Computed values

r2SCAN gives monoclinic Fe2CoNi (Cm) a total magnetic moment per atom of 2.03 Bohr magnetons per atom.
PBE+U gives cubic CaZn3Cr4O12 (Im-3) a total magnetic moment per atom of 0.40 Bohr magnetons per atom.
r2SCAN predicts that cubic NaEuHfWO6 (F-43m) has a total magnetic moment per atom of 0.69 Bohr magnetons per atom.
AM05 predicts that TiOF (R-3m) has a total magnetic moment per atom of 0.33 Bohr magnetons per atom.
r2SCAN gives monoclinic LiNiTiO4 (C2/c) a total magnetic moment per atom of 0.14 Bohr magnetons per atom.
WC predicts that tetragonal WCo7 (P4/mmm) has a total magnetic moment per atom of 0.99 Bohr magnetons per atom.
RPBE gives trigonal ZnMn2Te3 (P-3m1) a total magnetic moment per atom of 0.00 Bohr magnetons per atom.
PBE predicts that tetragonal Fe6GaSn (P4/mmm) (pressurized to 10 GPa) has a total magnetic moment per atom of 1.67 Bohr magnetons per atom.
PBE+U gives SrFeF4 (Cmc21) a total magnetic moment per atom of 0.00 Bohr magnetons per atom.
PBE+U gives Ba2La2Ni4O11 (Cmmm) a total magnetic moment per atom of 0.21 Bohr magnetons per atom.
PBE+U gives orthorhombic MgCoO2 (Pmn2_1) (remark: not the ground state) a total magnetic moment per atom of 0.75 Bohr magnetons per atom.
RPBE gives Ba2TiTaO6 (P4/mmm) (+2% biaxial strain in the (001) plane, other dimensions held) a total magnetic moment per atom of 0.05 Bohr magnetons per atom.
PBE+U gives cubic YMn4Pd3O12 (Im-3) a total magnetic moment per atom of 0.65 Bohr magnetons per atom.
PBE gives tetragonal Mn2Sb (ε_biax = -0.8% in the (001) plane) a total magnetic moment per atom of 0.00 Bohr magnetons per atom. In experiments on unstrained Mn2Sb (P4/nmm), the saturation moment per atom is 0.633 μB.
PBEsol+U predicts that monoclinic NiAlF5 (C2/m) (+1.6% biaxial strain in (001), no Poisson relaxation) has a total magnetic moment per atom of 0.00 Bohr magnetons per atom.
WC gives cubic CoFe (Pm-3m) a total magnetic moment per atom of 2.21 Bohr magnetons per atom. Measurements on it find a saturation moment per atom of 2.35 μB (CsCl type (B2), atomically ordered).
PBE gives tetragonal Hf2CrN3 (I4/mmm) a total magnetic moment per atom of 0.42 Bohr magnetons per atom.
HSE06@PBE predicts that Ba2LaRuO6 (P-1) (at 5 GPa) has a total magnetic moment per atom of 0.30 Bohr magnetons per atom.
LDA+U gives PbMnI4 (R-3m) a total magnetic moment per atom of 0.83 Bohr magnetons per atom.
WC gives orthorhombic Fe2Pt3Ni3 (Cmmm) (pressurized to 20 GPa) a total magnetic moment per atom of 1.16 Bohr magnetons per atom.
LDA predicts that rhombohedral CrTiN2 (R-3m) has a total magnetic moment per atom of 0.48 Bohr magnetons per atom.
SCAN gives WTi3O8 (C2/m) a total magnetic moment per atom of 0.17 Bohr magnetons per atom.
PBEsol gives cubic MnNiAlSn (F-43m) a total magnetic moment per atom of 0.90 Bohr magnetons per atom.
PBE gives tetragonal NiCo2Ag (P4/mmm) a total magnetic moment per atom of 1.01 Bohr magnetons per atom.